{"formula": "InI₂", "case": "thin (001)-oriented layer, film thickness ~11 Å", "xc": "GGA-PBEsol", "lattice constant a [Å]": 8.310, "lattice constant b [Å]": 10.77, "mean NN distance [Å]": 2.834, "z_max − z_min of the atomic positions [Å]": 9.924}